DFT results

Formula & Space group & System & Functional & Mean outward relaxation of the nearest neighbours around the defect [Å] & Maximum host-atom displacement [Å] \\
\hline
TaWMoP$_3$ & P3m1 & neutral P vacancy (V$_{\mathrm{P}}$) (next to 3 Mo and 3 Ta), 24-atom cell & DFT-PBEsol & -0.001 & 0.085 \\
MnFe & Pm$\bar{3}$m & neutral Fe vacancy (V$_{\mathrm{Fe}}$), 32-atom cell & DFT (LDA) & -0.076 & 0.076 \\
GeSi5N8 & I-4 & neutral Si vacancy (site 1 of 2), 56-atom cell & DFT (LDA) & 0.133 & 0.239 \\
HfZr$_2$TiO$_8$ & P$\bar{4}$2m & neutral O vacancy (V$_{\mathrm{O}}$) (3-fold site), 24-atom cell & DFT-PBEsol & -0.008 & 0.128 \\
Al6PAs3Sb2 & Pmm2 & neutral Al vacancy (site 1 of 6), 24-atom cell & DFT (LDA) & -0.128 & 0.272 \\
MgAlB$_4$ & Immm & neutral B vacancy (V$_{\mathrm{B}}$), 24-atom cell & DFT (r2SCAN) & 0.127 & 0.169 \\
Y$_2$PtZn & P4/mmm & neutral Zn vacancy (V$_{\mathrm{Zn}}$), 32-atom cell & DFT-PBE & -0.007 & 0.033 \\
ZrTi$_3$Si$_8$ & Amm2 & neutral Zr antisite on the Ti site (Zr$_{\mathrm{Ti}}$) (site 1 of 2), 36-atom cell & DFT (r2SCAN) & 0.054 & 0.080 \\